DFT results

compound & symmetry & theory & scattering efficiency of the strongest Raman line above 50 cm⁻¹ [10⁻⁹ per cm and steradian] & scattering efficiency of all the Raman lines above 50 cm⁻¹, longitudinal ones aside [10⁻⁹ per cm and steradian] & share of the strongest Raman line in the spectrum's area [%] & highest vibration at Γ, without the longitudinal shift [cm⁻¹] \\
\hline
Mg5Fe3H20 & I-4 & r²SCAN & 581.4 & 2695.2 & 22 & 2146 \\